First-principles data

Task: estimate the PBEsol result for Sr2Si3Al (space group P-6m2).
Answer: enthalpy of formation -0.40 eV/atom

Task: estimate the HISS result for PbGeSi$_4$ (space group #8).
Answer: calculated energy gap 0.69 eV

Task: estimate the LDA result for VCoGe (space group F-43m).
Answer: volume per atom 13.1 Å3/atom

Task: estimate the r²SCAN+D3(BJ) result for Ca$_6$PtAg (space group #38).
Answer: average DOS within approximately ±0.2 eV of the Fermi level 0.719 states/eV per atom

Task: estimate the optB88-vdW result for Mg$_2$Sc$_2$Pd (space group #139).
Answer: average DOS within approximately ±0.2 eV of the Fermi level 0.732 states/eV per atom

Q: What does PBEsol give for HfNi$_2$Cu (space group #119)?
A: The elastic stiffness coefficient c$_{13}$ is 132.8 GPa, the elastic stiffness coefficient c$_{33}$ is 276.3 GPa, the elastic stiffness coefficient c$_{44}$ is 90.81 GPa, the intraband plasma frequency ω$_p$ (isotropic average) is 4.466 eV, the intraband plasma frequency ω$_p$ (E ∥ ab) is 4.901 eV and the ρ × λ (directional average) is 15.05 10⁻¹⁶ Ω m².

Task: estimate the MACE-MPA-0 (machine-learned potential) result for BeCd$_3$Se$_2$Te$_2$ (space group #42).
Answer: polycrystalline shear wave velocity 1.762 km s⁻¹ and Debye characteristic temperature from elastic data 190.9 K

Q: What does r2SCAN give for Hf$_2$CrIn (space group #123) (+0.8% uniaxial deformation along [100])?
A: The average DOS within approximately ±0.2 eV of the Fermi level is 0.614 states/eV per atom, the ⟨v$_F$⟩ is 3.361 10⁵ m/s, the strain energy is 0.584 meV/atom and the longitudinal stress in uniaxial tension (+) or compression (−) is 1.135 GPa.

Task: estimate the LDA result for KPd$_2$H (space group #227).
Answer: enthalpy of formation -0.21 eV/atom

Q: What does LDA give for Mg2Pt4Ag2B (space group I4/mmm)?
A: The average DOS within approximately ±0.2 eV of the Fermi level is 0.248 states/eV per atom.

Task: estimate the evGW0@PBEsol result for Hg$_2$Cd$_4$S$_3$Se$_3$ (space group #156) (fixed Hg$_2$Zn$_4$S$_3$Se$_3$ cell).
Answer: calculated E$_g$^dir 0.903 eV

Q: What does HSE06 give for AlSnTe3 (space group P-31m) (+1% biaxial strain in the (0001) plane)?
A: The calculated E$_g$^dir is 1.266 eV.

Q: What does r2SCAN give for W2CrSi2C5 (space group P3m1) (on the lattice of W2HfSi2C5)?
A: The softest optical mode frequency at q = 0 (negative if unstable) is 56.95 cm-1.

Task: estimate the r2SCAN result for Zn$_2$BiS (space group #166).
Answer: enthalpy of formation -0.22 eV/atom

Task: estimate the EAM (force field) result for TaAlCu$_4$ (space group #216) (remark: without LO-TO splitting).
Answer: highest optical phonon frequency at Γ 370 cm-1

Task: estimate the RPA@r²SCAN result for Sc$_2$NiAg (space group #123).
Answer: enthalpy of formation -0.36 eV/atom